Relaxed structures from a DFT study of these cases:
- an S vacancy with added 2 H near the interface of amorphous Al2O3 on monolayer MoS2
- an S vacancy near the interface of amorphous Al2O3 on monolayer MoS2

They can include metastable forms and reference structures, such as a clean host or a free molecule. Learned potentials proposed many of the starting structures, and made any amorphous part.

A periodic cell (Al60H10Mo16O94S31, charge +2), relaxed in r2SCAN+rVV10:
211
Lattice="12.6898 0 0 0 10.9897 0 0 0 19.6064" pbc="T T T"
S 3.74 6.983 1.437
S 3.734 1.492 1.545
S 2.103 4.217 1.535
S 5.359 4.213 1.51
S 0.557 6.942 1.482
S 6.912 6.94 1.499
S 10.068 6.954 1.543
S 2.179 9.731 1.499
S 5.304 9.73 1.507
S 8.491 9.708 1.541
S 11.64 9.709 1.546
S 0.535 1.482 1.619
S 6.908 1.471 1.554
S 10.076 1.462 1.562
S 8.496 4.202 1.556
S 11.665 4.203 1.551
Mo 2.143 6.088 3.041
Mo 5.327 6.081 3.048
Mo 0.584 8.777 3.046
Mo 3.745 8.77 3.033
Mo 8.483 0.543 3.114
Mo 11.657 0.537 3.125
Mo 2.159 0.556 3.103
Mo 5.313 0.558 3.105
Mo 3.736 3.329 3.103
Mo 6.911 3.298 3.122
Mo 10.083 3.299 3.121
Mo 8.479 6.039 3.107
Mo 11.675 6.047 3.09
Mo 6.88 8.776 3.069
Mo 10.073 8.785 3.108
Mo 0.552 3.319 3.151
H 3.736 5.201 3.172
H 3.768 7.041 4.031
S 0.606 6.98 4.625
S 6.854 6.973 4.641
S 2.18 9.643 4.589
S 5.287 9.667 4.627
S 0.564 1.456 4.683
S 3.734 1.492 4.66
S 6.898 1.457 4.678
S 10.075 1.455 4.678
S 8.497 4.213 4.684
S 11.653 4.244 4.668
S 2.137 4.284 4.678
S 5.339 4.257 4.675
S 10.081 6.959 4.655
S 8.468 9.687 4.658
S 11.69 9.675 4.654
H 1.691 10.551 6.652
H 8.291 7.055 6.776
H 3.263 2.384 7.271
H 9.191 2.491 7.287
O 2.276 2.678 7.266
O 11.326 3.615 7.317
O 2.254 10.917 7.345
O 10.523 9.217 7.596
O 4.714 2.09 7.723
O 11.621 6.666 7.658
O 8.49 6.957 7.716
O 12.349 0.698 7.788
O 0.729 8.965 7.806
O 9.495 1.823 7.912
O 6.614 4.622 7.968
O 1.045 5.405 8.012
Al 1.37 1.352 8.145
O 3.816 4.833 8.079
Al 11.973 4.987 8.114
Al 11.363 2.152 8.249
Al 10.203 7.635 8.182
Al 11.969 9.941 8.195
Al 0.766 7.216 8.277
O 2.71 7.63 8.263
Al 5.22 3.662 8.387
Al 2.143 4.081 8.439
Al 2.535 9.437 8.449
O 4.517 9.949 8.415
Al 7.09 6.132 8.613
O 5.583 7.189 8.568
Al 5.14 0.673 8.685
Al 3.921 6.461 8.752
O 6.805 1.149 9.101
O 0.503 2.806 9.052
Al 8.513 1.495 9.38
Al 5.507 8.783 9.368
O 2.361 1.157 9.6
O 11.539 4.935 9.847
O 10.073 7.322 9.887
O 10.947 2.025 10.006
O 0.226 7.39 9.974
O 11.992 9.964 9.973
O 9.356 0.145 10.141
O 2.559 3.798 10.132
O 5.209 3.44 10.172
O 6.877 9.417 10.22
O 2.152 9.709 10.204
O 7.57 6.254 10.312
O 4.835 0.607 10.487
O 3.651 6.216 10.503
Al 1.53 2.401 10.597
O 7.987 2.656 10.633
Al 11.235 0.358 10.811
Al 11.658 3.448 10.771
Al 11.504 6.53 10.758
Al 3.1 0.214 10.937
Al 6.17 1.984 10.861
O 4.641 8.614 10.89
Al 0.569 8.928 10.886
Al 3.933 4.499 11.089
Al 8.218 10.197 11.059
Al 8.891 7.241 11.314
O 0.228 0.921 11.359
Al 3.401 7.608 11.632
Al 5.608 10.01 11.749
O 0.427 3.291 11.8
Al 6.792 5.692 11.787
O 9.136 8.93 11.839
O 7.027 0.254 11.98
O 2.584 1.734 12.114
Al 8.77 3.206 12.083
O 10.469 3.671 12.075
O 10.209 6.353 12.103
O 1.741 8.006 12.125
O 12.533 5.773 12.234
O 5.273 5.025 12.264
O 12.024 8.479 12.279
O 3.883 10.412 12.411
O 10.64 10.911 12.486
O 5.839 2.353 12.622
O 2.825 4.448 12.62
O 7.658 4.405 12.709
O 7.692 6.886 12.739
Al 0.749 1.584 12.9
Al 10.531 9.185 13.014
Al 0.96 4.492 13.069
Al 10.895 5.079 13.123
Al 0.443 7.241 13.117
O 8.787 1.875 13.208
O 6.176 9.097 13.198
O 3.981 7.184 13.32
Al 7.045 1.319 13.621
Al 3.177 2.772 13.588
Al 10.29 1.121 13.699
Al 6.047 3.895 13.682
O 1.397 0.095 13.81
Al 3.133 10.885 13.871
Al 3.339 5.657 14.016
O 11.979 1.614 14.065
O 1.441 2.922 14.11
Al 8.046 5.839 14.126
O 1.518 5.943 14.134
Al 4.881 8.449 14.17
O 12.14 4.425 14.296
O 9.596 4.95 14.338
O 4.297 3.958 14.467
O 9.439 8.722 14.466
O 3.721 1.367 14.646
O 12.064 7.221 14.646
O 6.836 2.698 14.827
O 6.497 5.338 14.83
Al 7.455 9.211 14.755
O 6.922 10.979 14.805
O 3.616 9.545 14.934
O 11.695 9.815 14.889
Al 0.215 0.049 15.093
O 9.763 0.501 15.213
Al 12.561 2.91 15.365
O 5.996 8.3 15.508
Al 0.032 5.722 15.649
O 8.404 6.68 15.748
O 3.594 5.92 15.835
Al 10.084 7.204 15.768
Al 9.886 4.436 16.044
Al 12.507 8.452 15.967
Al 10.002 9.867 16.011
O 10.774 2.902 16.211
Al 4.427 4.401 16.222
O 0.464 1.374 16.262
O 1.092 9.734 16.276
Al 4.067 1.517 16.393
O 10.987 5.76 16.412
O 8.222 9.699 16.435
O 0.653 4.191 16.461
Al 2.844 9.592 16.512
Al 7.051 0.101 16.642
Al 7.006 2.84 16.591
Al 7.066 5.605 16.619
O 0.943 7.091 16.604
Al 9.829 1.481 16.668
O 3.347 3.096 16.822
O 8.316 4.224 16.796
O 10.873 8.431 16.768
O 5.716 1.395 16.895
O 8.144 1.524 17.145
O 5.889 4.172 17.078
Al 2.601 6.684 17.128
O 3.008 0.273 17.196
Al 5.544 8.161 17.198
O 3.607 8.214 17.345
O 10.558 0.089 17.482
Al 1.948 3.896 17.594
Al 1.344 0.828 17.659
O 6.296 6.741 17.728
O 5.926 9.877 17.701
H 11.285 10.968 18.11
H 5.291 10.38 18.222
O 2.526 5.374 18.259
O 1.504 2.42 18.552
H 0.412 9.921 18.659
O 0.454 10.868 18.813
H 0.883 2.463 19.292

A periodic cell (Al60H10Mo16O94S31, charge +3, net moment 1 μB), relaxed in r2SCAN+rVV10:
211
Lattice="12.6898 0 0 0 10.9897 0 0 0 19.6064" pbc="T T T"
S 3.696 1.559 1.549
S 2.078 4.261 1.535
S 0.502 7.034 1.489
S 3.7 7.046 1.531
S 2.128 9.801 1.512
S 5.307 9.838 1.513
S 0.491 1.543 1.621
S 10.038 1.55 1.573
S 6.874 1.589 1.565
S 5.277 4.339 1.567
S 8.44 4.308 1.573
S 11.614 4.288 1.552
S 6.842 7.037 1.562
S 10.014 7.044 1.559
S 8.464 9.806 1.56
S 11.613 9.779 1.571
Mo 2.09 6.07 3.031
Mo 3.768 8.911 3.039
Mo 2.117 0.625 3.104
Mo 8.447 0.646 3.124
Mo 11.62 0.612 3.136
Mo 5.288 0.658 3.111
Mo 0.512 3.385 3.143
Mo 3.692 3.39 3.102
Mo 6.856 3.412 3.137
Mo 10.034 3.39 3.125
Mo 8.433 6.131 3.129
Mo 11.626 6.13 3.092
Mo 0.555 8.851 3.074
Mo 6.871 8.887 3.095
Mo 10.037 8.873 3.125
Mo 5.228 6.178 3.156
H 3.584 6.131 4.061
H 4.411 7.583 4.117
S 0.582 7.024 4.614
S 2.168 9.719 4.598
S 0.528 1.532 4.679
S 10.041 1.55 4.673
S 3.694 1.561 4.653
S 6.859 1.569 4.684
S 2.111 4.318 4.657
S 5.252 4.332 4.695
S 8.45 4.307 4.695
S 11.614 4.324 4.65
S 10.045 7.045 4.666
S 6.839 7.071 4.688
S 5.291 9.807 4.654
S 8.448 9.793 4.674
S 11.661 9.752 4.668
H 1.867 10.677 6.59
H 8.309 7.092 6.789
H 9.036 2.273 7.154
H 3.217 2.4 7.313
O 2.231 2.715 7.328
O 11.351 3.593 7.311
O 2.254 10.98 7.422
O 4.675 2.125 7.735
O 11.631 6.677 7.659
O 8.512 6.984 7.728
O 10.542 9.252 7.726
O 12.327 0.719 7.802
O 0.748 8.983 7.845
O 9.427 1.762 7.87
O 6.648 4.635 7.985
O 3.864 4.885 8.045
O 1.053 5.422 7.995
Al 11.982 4.987 8.086
Al 1.319 1.396 8.195
Al 11.244 2.11 8.181
Al 10.217 7.634 8.208
Al 12.017 9.969 8.222
Al 0.771 7.226 8.272
O 2.718 7.647 8.293
Al 5.248 3.685 8.371
Al 2.221 4.174 8.391
O 4.502 9.961 8.43
Al 2.53 9.457 8.464
Al 7.12 6.15 8.617
O 5.616 7.218 8.569
Al 5.111 0.692 8.664
Al 3.962 6.5 8.748
O 6.779 1.145 9.067
O 0.438 2.809 9.191
Al 8.473 1.463 9.366
Al 5.508 8.803 9.37
O 2.328 1.176 9.64
O 11.55 4.92 9.818
O 10.847 1.977 9.948
O 10.098 7.303 9.909
O 0.224 7.388 9.974
O 9.295 0.087 10.134
O 2.6 3.885 10.094
O 12.05 10.037 10.051
O 5.224 3.463 10.165
O 2.14 9.732 10.236
O 7.592 6.255 10.322
O 6.865 9.409 10.256
O 4.828 0.644 10.472
O 3.709 6.224 10.5
Al 1.648 2.508 10.586
O 7.973 2.609 10.635
Al 11.719 3.374 10.642
Al 11.028 0.327 10.783
Al 11.52 6.482 10.754
Al 3.125 0.216 10.937
Al 6.151 1.996 10.851
O 4.629 8.627 10.891
Al 0.603 8.875 10.923
Al 3.986 4.523 11.092
Al 8.202 10.144 11.115
Al 8.928 7.209 11.334
O 0.073 0.961 11.363
Al 3.431 7.587 11.642
O 0.432 3.181 11.801
Al 6.82 5.674 11.79
Al 5.615 9.982 11.768
O 9.167 8.897 11.865
O 7.026 0.217 12.015
O 10.519 3.605 12.002
O 2.564 1.717 12.094
Al 8.804 3.176 12.057
O 10.245 6.298 12.11
O 1.765 7.959 12.127
O 12.579 5.704 12.211
O 5.298 5.021 12.283
O 12.053 8.446 12.294
O 3.913 10.428 12.412
O 10.606 10.887 12.488
O 5.823 2.333 12.622
O 2.849 4.399 12.603
O 7.681 4.369 12.685
O 7.729 6.853 12.755
Al 0.789 1.574 12.933
Al 0.983 4.444 13.09
Al 10.919 4.99 13.093
Al 0.465 7.18 13.117
Al 10.572 9.163 13.066
O 8.8 1.856 13.2
O 6.186 9.048 13.206
O 4 7.151 13.323
Al 7.058 1.287 13.617
Al 3.221 2.739 13.591
Al 10.296 1.105 13.711
Al 6.067 3.868 13.687
O 1.402 0.045 13.752
Al 3.148 10.834 13.88
Al 3.368 5.618 14.02
O 12 1.574 14.054
O 1.476 2.885 14.11
Al 8.086 5.777 14.12
O 1.545 5.893 14.129
Al 4.902 8.394 14.195
O 12.165 4.367 14.283
O 9.619 4.855 14.314
O 4.313 3.93 14.474
O 9.441 8.687 14.485
O 3.721 1.323 14.646
O 12.088 7.168 14.637
O 6.846 2.652 14.822
O 6.532 5.295 14.818
Al 7.487 9.153 14.763
O 11.698 9.764 14.832
O 6.955 10.923 14.805
O 3.637 9.5 14.933
Al 0.234 10.976 15.071
O 9.774 0.463 15.215
Al 12.564 2.86 15.383
O 6.025 8.261 15.521
Al 0.045 5.671 15.656
O 8.439 6.618 15.739
O 3.622 5.896 15.829
Al 10.106 7.161 15.777
Al 9.898 4.383 16.035
Al 12.533 8.395 15.953
Al 10.026 9.834 16.02
O 0.487 1.315 16.235
O 10.79 2.85 16.208
Al 4.418 4.364 16.246
O 1.11 9.676 16.208
Al 4.064 1.471 16.402
O 11.001 5.709 16.397
O 8.237 9.669 16.445
O 0.662 4.142 16.461
Al 2.856 9.547 16.512
Al 7.013 2.795 16.591
Al 7.084 5.55 16.61
O 0.958 7.04 16.601
Al 7.046 0.062 16.658
Al 9.836 1.436 16.681
O 3.344 3.049 16.817
O 8.328 4.168 16.783
O 10.904 8.395 16.754
O 5.719 1.352 16.881
O 8.148 1.475 17.146
O 5.899 4.13 17.065
Al 2.619 6.642 17.127
O 3 0.225 17.192
Al 5.554 8.115 17.211
O 3.622 8.173 17.343
O 10.581 0.038 17.47
Al 1.95 3.849 17.606
Al 1.341 0.793 17.662
O 6.327 6.696 17.713
O 5.938 9.831 17.703
H 11.319 10.912 18.09
O 2.567 5.32 18.237
H 5.348 10.31 18.295
O 1.497 2.375 18.545
H 0.443 9.878 18.755
O 0.401 10.837 18.766
H 0.947 2.395 19.344

A periodic cell (Al60H10Mo16O94S31, charge +4), relaxed in r2SCAN+rVV10:
211
Lattice="12.6898 0 0 0 10.9897 0 0 0 19.6064" pbc="T T T"
S 3.624 7.037 1.428
S 3.619 1.544 1.53
S 6.79 1.522 1.534
S 9.961 1.511 1.546
S 1.983 4.273 1.525
S 5.242 4.268 1.493
S 8.379 4.255 1.538
S 11.549 4.254 1.536
S 0.443 6.993 1.473
S 6.794 6.991 1.485
S 9.953 7.003 1.529
S 2.065 9.781 1.496
S 5.185 9.779 1.495
S 8.372 9.756 1.524
S 11.527 9.76 1.533
S 0.418 1.532 1.606
Mo 2.029 6.14 3.032
Mo 5.211 6.131 3.035
Mo 0.465 8.827 3.038
Mo 3.629 8.821 3.025
Mo 2.044 0.611 3.091
Mo 5.197 0.61 3.088
Mo 8.364 0.593 3.094
Mo 11.54 0.587 3.113
Mo 6.793 3.349 3.102
Mo 9.963 3.35 3.102
Mo 0.433 3.369 3.138
Mo 3.619 3.382 3.086
Mo 8.361 6.088 3.091
Mo 11.558 6.096 3.078
Mo 6.761 8.825 3.056
Mo 9.956 8.836 3.09
H 3.62 5.253 3.161
H 3.638 7.091 4.023
S 3.624 1.546 4.641
S 11.532 4.291 4.649
S 0.489 7.029 4.612
S 6.739 7.023 4.628
S 9.963 7.01 4.635
S 2.06 9.698 4.576
S 5.172 9.721 4.613
S 8.349 9.739 4.637
S 11.568 9.725 4.638
S 0.449 1.509 4.669
S 6.782 1.509 4.657
S 9.953 1.506 4.654
S 2.022 4.333 4.663
S 5.224 4.306 4.656
S 8.377 4.263 4.663
H 1.862 10.602 6.598
H 8.387 6.961 6.78
H 9.184 2.397 7.225
H 3.291 2.391 7.264
O 2.311 2.688 7.274
O 11.386 3.628 7.31
O 2.322 10.941 7.377
O 11.666 6.688 7.669
O 8.545 6.947 7.733
O 10.571 9.248 7.707
O 12.39 0.715 7.801
O 4.748 2.09 7.752
O 0.788 8.98 7.837
O 9.529 1.812 7.908
O 6.663 4.617 8.015
O 1.088 5.421 8.042
Al 1.403 1.368 8.139
O 3.855 4.833 8.094
Al 12.014 5.003 8.114
Al 11.378 2.162 8.23
Al 10.245 7.627 8.209
Al 12.054 9.969 8.216
Al 0.814 7.229 8.296
O 2.754 7.639 8.303
Al 5.257 3.666 8.391
Al 2.182 4.089 8.437
O 4.559 9.945 8.442
Al 2.587 9.447 8.46
Al 7.142 6.136 8.635
O 5.628 7.183 8.595
Al 5.191 0.665 8.688
Al 3.965 6.46 8.765
O 6.851 1.138 9.118
O 0.545 2.822 9.068
Al 8.556 1.505 9.384
Al 5.546 8.775 9.386
O 2.365 1.141 9.626
O 11.567 4.948 9.847
O 10.116 7.335 9.915
O 10.953 2.042 9.99
O 0.253 7.407 9.99
O 12.077 10.018 10.018
O 2.623 3.768 10.137
O 9.389 0.145 10.16
O 5.238 3.434 10.186
O 2.189 9.735 10.232
O 7.619 6.271 10.337
O 6.901 9.416 10.265
O 4.874 0.624 10.492
O 3.687 6.2 10.518
Al 1.551 2.408 10.605
O 8.018 2.651 10.652
Al 11.197 0.381 10.816
Al 11.682 3.458 10.761
Al 11.54 6.527 10.778
Al 6.215 1.972 10.875
O 4.665 8.611 10.91
Al 0.621 8.91 10.927
Al 3.162 0.233 10.966
Al 3.977 4.497 11.112
Al 8.257 10.194 11.089
Al 8.938 7.254 11.337
O 0.205 0.996 11.352
Al 3.447 7.582 11.655
O 0.462 3.303 11.791
Al 6.837 5.699 11.802
Al 5.648 10.004 11.759
O 9.188 8.937 11.869
O 7.063 0.246 12.007
O 2.6 1.722 12.118
Al 8.809 3.21 12.096
O 10.509 3.667 12.083
O 10.242 6.348 12.128
O 1.79 7.994 12.139
O 12.568 5.766 12.244
O 5.323 5.016 12.269
O 12.074 8.482 12.305
O 3.945 10.427 12.431
O 10.671 10.924 12.5
O 5.882 2.351 12.637
O 2.869 4.433 12.631
O 7.704 4.416 12.724
O 7.724 6.899 12.768
Al 0.794 1.577 12.931
Al 0.996 4.484 13.093
Al 10.934 5.07 13.144
Al 0.484 7.228 13.141
Al 10.591 9.201 13.066
O 8.82 1.881 13.225
O 6.217 9.078 13.218
O 4.034 7.162 13.335
Al 7.091 1.304 13.63
Al 3.218 2.761 13.605
Al 10.324 1.128 13.724
Al 6.083 3.89 13.7
O 1.423 0.068 13.792
Al 3.165 10.864 13.888
Al 3.375 5.644 14.042
O 12.018 1.606 14.073
O 1.478 2.911 14.114
Al 8.092 5.829 14.145
O 1.559 5.936 14.14
Al 4.914 8.428 14.204
O 12.18 4.412 14.311
O 9.637 4.942 14.361
O 4.337 3.946 14.486
O 9.456 8.726 14.49
O 3.744 1.35 14.658
O 12.093 7.199 14.661
O 6.875 2.675 14.846
O 6.541 5.323 14.838
Al 7.526 9.158 14.786
O 6.983 10.931 14.814
O 3.652 9.527 14.948
O 11.715 9.797 14.867
Al 0.253 0.019 15.098
O 9.785 0.492 15.228
Al 12.592 2.892 15.388
O 6.041 8.288 15.53
Al 0.059 5.701 15.679
O 3.633 5.913 15.849
O 8.431 6.687 15.761
Al 10.121 7.183 15.8
Al 12.545 8.425 15.978
Al 10.058 9.864 16.028
Al 9.925 4.414 16.066
O 10.807 2.881 16.223
O 0.505 1.35 16.259
Al 4.439 4.385 16.255
O 1.121 9.707 16.251
Al 4.08 1.498 16.411
O 11.018 5.741 16.44
O 0.685 4.171 16.477
Al 2.87 9.575 16.526
O 8.259 9.704 16.463
Al 7.038 2.829 16.62
Al 7.099 5.589 16.63
O 0.974 7.069 16.62
Al 7.063 0.092 16.678
Al 9.856 1.466 16.692
O 3.367 3.075 16.838
O 8.346 4.21 16.802
O 10.913 8.422 16.777
O 5.74 1.384 16.886
O 5.919 4.165 17.086
Al 2.633 6.666 17.145
O 3.025 0.253 17.209
O 8.168 1.506 17.166
Al 5.56 8.149 17.218
O 3.639 8.199 17.356
O 10.602 0.07 17.481
Al 1.971 3.876 17.621
Al 1.363 0.818 17.678
O 6.337 6.733 17.738
O 5.954 9.864 17.715
H 11.326 10.947 18.116
O 2.578 5.35 18.265
H 5.344 10.348 18.283
O 1.518 2.403 18.57
H 0.432 9.9 18.693
O 0.441 10.854 18.8
H 0.89 2.444 19.306

A periodic cell (Al60H10Mo16O94S31), relaxed in r2SCAN+rVV10:
211
Lattice="12.6898 0 0 0 10.9897 0 0 0 19.6064" pbc="T T T"
S 3.635 7.13 1.398
S 0.412 7.156 1.443
S 3.634 1.637 1.519
S 6.791 1.661 1.528
S 9.968 1.651 1.537
S 2.021 4.355 1.489
S 5.206 4.424 1.508
S 8.369 4.399 1.53
S 11.549 4.387 1.508
S 6.811 7.13 1.483
S 9.945 7.148 1.519
S 2.087 9.852 1.522
S 5.223 9.904 1.479
S 8.4 9.908 1.509
S 11.53 9.89 1.535
S 0.432 1.633 1.591
Mo 2.017 6.233 2.938
Mo 11.558 6.235 3.045
Mo 5.203 6.347 3.018
Mo 0.445 8.938 3.047
Mo 3.762 8.878 3.016
Mo 6.81 8.978 3.048
Mo 2.061 0.709 3.072
Mo 5.215 0.715 3.079
Mo 8.375 0.738 3.084
Mo 11.545 0.717 3.106
Mo 0.449 3.491 3.089
Mo 3.613 3.492 3.056
Mo 6.782 3.496 3.08
Mo 9.966 3.493 3.082
Mo 8.365 6.232 3.083
Mo 9.965 8.979 3.087
H 3.358 7.005 3.952
S 2.12 9.774 4.546
S 0.469 1.633 4.644
S 3.634 1.646 4.612
S 6.78 1.656 4.643
S 9.96 1.66 4.639
S 8.368 4.401 4.645
S 11.557 4.434 4.609
S 2.06 4.477 4.591
S 5.172 4.498 4.587
S 0.509 7.124 4.588
S 9.973 7.142 4.627
S 6.745 7.186 4.641
S 5.232 9.819 4.64
S 8.377 9.892 4.635
S 11.577 9.862 4.638
H 1.973 2.96 6.38
H 2.04 10.683 6.52
H 8.301 7.036 6.758
H 9.003 1.88 7.009
H 3.882 2.052 7.329
O 2.148 2.704 7.299
O 11.377 3.542 7.33
O 2.288 10.947 7.425
O 11.625 6.635 7.681
O 8.493 6.934 7.705
O 10.511 9.198 7.665
O 12.324 0.678 7.826
O 4.748 2.025 7.782
O 0.734 8.941 7.844
O 9.418 1.663 7.851
O 6.64 4.579 8.029
O 1.041 5.383 8.05
Al 11.194 2.05 8.128
O 3.813 4.784 8.116
Al 11.964 4.945 8.095
Al 1.304 1.323 8.21
Al 10.199 7.599 8.179
Al 11.971 9.905 8.204
Al 0.738 7.185 8.269
O 2.71 7.599 8.289
Al 5.238 3.688 8.445
Al 2.488 9.398 8.437
O 4.562 9.886 8.422
Al 2.114 4.086 8.527
Al 7.122 6.108 8.606
O 5.593 7.133 8.581
Al 5.201 0.539 8.736
Al 3.924 6.433 8.753
O 6.814 1.131 9.081
O 0.541 2.82 9.201
Al 8.531 1.44 9.391
Al 5.531 8.716 9.377
O 2.392 1.161 9.61
O 11.56 4.878 9.836
O 10.881 1.971 9.903
O 10.092 7.268 9.891
O 0.234 7.352 9.985
O 12.012 9.939 9.992
O 9.35 0.087 10.166
O 5.23 3.383 10.196
O 2.626 3.782 10.176
O 6.889 9.387 10.225
O 2.152 9.701 10.206
O 7.591 6.238 10.311
O 4.857 0.563 10.5
O 3.683 6.184 10.514
O 8.002 2.602 10.633
Al 1.608 2.398 10.654
Al 11.775 3.328 10.659
Al 11.525 6.451 10.745
Al 11.221 0.328 10.798
Al 3.111 0.178 10.938
Al 6.201 1.943 10.89
O 4.653 8.582 10.892
Al 0.572 8.885 10.894
Al 3.983 4.481 11.127
Al 8.234 10.135 11.094
Al 8.939 7.196 11.324
O 0.183 0.959 11.35
Al 3.422 7.574 11.641
O 0.484 3.279 11.829
Al 6.841 5.653 11.789
Al 5.617 9.972 11.754
O 9.178 8.884 11.861
O 7.037 0.224 11.975
O 10.551 3.569 12.012
O 2.616 1.7 12.119
Al 8.835 3.16 12.059
O 10.237 6.262 12.093
O 1.764 7.971 12.122
O 12.57 5.738 12.237
O 5.32 4.997 12.274
O 12.055 8.455 12.305
O 3.895 10.376 12.405
O 10.654 10.887 12.486
O 5.854 2.317 12.638
O 2.874 4.413 12.642
O 7.705 4.351 12.675
O 7.744 6.838 12.742
Al 0.745 1.577 12.904
Al 1 4.465 13.091
Al 10.946 4.976 13.088
Al 0.464 7.204 13.127
Al 10.581 9.176 13.061
O 8.813 1.835 13.19
O 6.205 9.054 13.181
O 4.017 7.155 13.314
Al 7.08 1.284 13.633
Al 3.212 2.736 13.619
Al 10.316 1.096 13.707
Al 6.082 3.857 13.704
O 1.41 0.068 13.762
Al 3.147 10.845 13.869
Al 3.386 5.626 14.025
O 11.997 1.596 14.064
O 1.479 2.885 14.125
Al 8.116 5.77 14.108
O 1.559 5.916 14.134
Al 4.922 8.415 14.173
O 12.184 4.38 14.299
O 9.639 4.832 14.306
O 4.334 3.922 14.494
O 9.452 8.688 14.47
O 3.746 1.318 14.647
O 12.093 7.177 14.657
O 6.885 2.655 14.824
O 6.56 5.295 14.797
Al 7.505 9.171 14.769
O 6.955 10.933 14.801
O 3.672 9.522 14.924
O 11.695 9.777 14.856
Al 0.264 10.957 15.08
O 9.775 0.47 15.211
Al 12.59 2.855 15.383
O 6.041 8.273 15.503
Al 0.056 5.668 15.667
O 8.467 6.606 15.72
O 3.652 5.919 15.805
Al 10.129 7.161 15.768
Al 9.911 4.377 16.036
Al 12.547 8.395 15.986
Al 10.032 9.836 16.025
O 1.159 9.632 16.115
O 0.499 1.304 16.241
O 10.805 2.849 16.221
Al 4.398 4.374 16.282
Al 4.086 1.46 16.405
O 11.01 5.703 16.398
O 8.253 9.659 16.438
O 0.678 4.138 16.475
Al 2.88 9.554 16.502
Al 7.025 2.786 16.595
Al 7.092 5.542 16.594
O 0.966 7.02 16.621
Al 7.071 0.052 16.654
Al 9.86 1.426 16.689
O 3.345 3.028 16.808
O 8.337 4.166 16.778
O 10.907 8.388 16.758
O 5.742 1.351 16.875
O 5.906 4.122 17.041
O 8.168 1.472 17.145
Al 2.645 6.653 17.112
O 3.004 0.227 17.182
Al 5.574 8.111 17.196
O 3.642 8.175 17.316
O 10.595 0.021 17.461
Al 1.967 3.839 17.624
Al 1.358 0.814 17.678
O 6.321 6.679 17.674
O 5.947 9.821 17.688
H 11.344 10.839 18.064
O 2.675 5.297 18.167
H 5.483 10.234 18.427
O 1.516 2.38 18.554
O 0.358 10.754 18.591
H 0.659 10.212 19.325
H 1.032 2.375 19.404
